Simulation summary

When monoclinic VOF3 (space group P2_1/c) is calculated with LDA+U (remark: doubtful: it includes the strain energy of another functional's geometry), the energy relative to the Pnc2 phase is -80.48 meV per atom.